First-principles data

Task: estimate the HISS result for the (11-20) surface of MgCd2ZnS4 [R3m] (4.0 Å film).
Answer: calculated minimum direct band gap 3.724 eV